Calculated properties

formula & symmetry & functional & remark & a [angstrom] & b-axis length [angstrom] \\
\hline
Ga$_3$AgSr$_2$Ge$_4$ & C222 & r²SCAN & doubtful: the k-mesh, or the interpolation on it, may be too coarse & 6.474 & 6.577 \\